DFT results

crystal	system	theory	remark	result
bare Ru(0001)	bis(ethylcyclopentadienyl)ruthenium adsorbed on a full inhibitor layer of benzoic acid (bound by PhCOOH → C7H5O2* + ½ H2; 1.9 per nm²), 1.57 nm² cell	r2SCAN+rVV10	-	smallest separation between an H atom of the molecule and an O atom of an inhibitor 2.28 angstrom; height of the precursor Ru atom above the topmost heavy atom of the undisturbed layer 4.1 angstrom; Bader charge of the adsorbate 0.02 e
amorphous SiO2 surface with an OH density of 4.1 nm⁻²	dicarbonyl(methylcyclopentadienyl)(nitrosyl)molybdenum adsorbed on a full inhibitor layer of acetic acid (bound by AcOH + OH* → C2H3O2* + H2O; 3.4 per nm²), 1.45 nm² cell	r2SCAN+rVV10	one patch of a glass that a learned potential made; the slab has a lower form	smallest separation between an H atom of the molecule and an O atom of an inhibitor 2.50 angstrom; height of the precursor Mo atom above the topmost heavy atom of the undisturbed layer 0.1 angstrom; Bader charge of the adsorbate 0.00 e